With r2SCAN+rVV10, we obtain for tetragonal CoAl2Se4 in I-4, tetragonal a formation energy of -0.8 eV per atom. Calculations on MoAgSi2 in P4/nmm with r2SCAN yield a formation energy of -0.3 eV per atom. With r2SCAN+rVV10, we obtain for orthorhombic CoGaSn2Sb3 in Pmn21, orthorhombic a formation energy of 0.0 eV per atom. With r2SCAN, we obtain for orthorhombic Co3ZnGa3 in Pmm2, orthorhombic a formation energy of -0.2 eV per atom. With r2SCAN, we obtain for antiperovskite Mn3NiN a formation energy of -0.4 eV per atom. Calculations on triclinic Ti4Si in P-1, triclinic with r2SCAN yield a formation energy of -0.4 eV per atom. Calculations on Ti4B2N in R-3m with r2SCAN yield a formation energy of -1.1 eV per atom. Calculations on NiNbF8 in P-1 with r2SCAN+U+rVV10 yield a formation energy of -2.7 eV per atom.